First-principles data

Calculations on the (112̄0) facet of Ge₃SSeTe [P3m1, no. 156] (film 4.0 angstroms in thickness) with PBE0@PBE yield a calculated band-gap energy of 2.3 eV.
Calculations on a sheet of InGaTe2 with HSE03 yield a calculated band-gap energy of 2.0 eV.
Calculations on the (110) facet of zincblende cadmium sulfide (film 8.4 angstroms in thickness) with HSE06@PBE yield a calculated band-gap energy of 2.5 eV. In the lab, bulk CdS (sphalerite, F-43m) shows a band gap of 2.4 eV.
With HSE06, we obtain for the (110) facet of cubic boron arsenide [F4̄3m, no. 216] (film 20.4 angstroms in thickness) a calculated band-gap energy of 1.0 eV. Experiment gives BAs (cubic, F-43m) a band gap of 2.1 eV (single crystal, (110) face, approximate, interior of cleaved surface, p-type, possible tip-induced band bending, scanning tunnelling spectroscopy).